DFT results

One CO2 molecule in densified vitreous SiO2 was studied in transition-state theory on rev-vdW-DF2 on r2SCAN+rVV10 geometries (remark: not checked against measurements; the glass is a bond-switching model; uncertain by an order of magnitude or more; a real film may be far more permeable; in some cells a lower path may be missing), where its log10 of the permeability in mol/(m s Pa) (dilute gas, 25 °C, median over 5 cells) equals -55.0, its log10 of the permeability in mol/(m s Pa) (dilute gas, 200 °C, median over 5 cells) equals -40.7, its log10 of the permeability in mol/(m s Pa) (dilute gas, 400 °C, median over 5 cells) equals -33.4 and its log10 of the permeability in mol/(m s Pa) (dilute gas, 900 °C, median over 5 cells) equals -25.8. An O atom (bonded to 4 Zn; 3.79 Å from the defect) at an O vacancy holding one H (charge +1; as H on metal; the missing O was bonded to 2 In and 2 Zn; nearest metals In at 2.0 Å, Zn at 2.2 Å, Zn at 2.2 Å, In at 2.6 Å and Zn at 3.2 Å) in am-InGaZnO4 was studied in LAK on r2SCAN geometries (remark: such values missed their lab check; a learned potential made the glass), where its quadrupole coupling C_Q of ¹⁷O equals 3.02 MHz. The reaction GeH4(g) + Cl* → H* + GeH3Cl(g) (exchange with a surface group; the two bonds swap partners) at a surface Si atom on Cl-terminated Si(001)-(2×1) under −3.0% in-plane strain (2.22 nm² supercell) was studied in rev-vdW-DF2//r2SCAN+rVV10 (remark: not checked against measurements; includes a rearrangement after desorption), where its desorption energy of the gaseous product equals -0.27 eV. Within r2SCAN+rVV10, the band of the torsion of OH bonded to Hf (mixed with the motion of the slab's own bonds; one mode per cell) at the reacting site before the step O-H* + WF6 → O-WF5* + HF on hydroxylated monoclinic HfO2(-111), with 2.3 terminal OH and 2.3 bridging OH per nm² (1.3 nm² cell) (remark: such values missed their lab check in r2SCAN+rVV10; less sure, as it couples to atoms that were held) is found to have a harmonic wavenumber of 552 cm-1.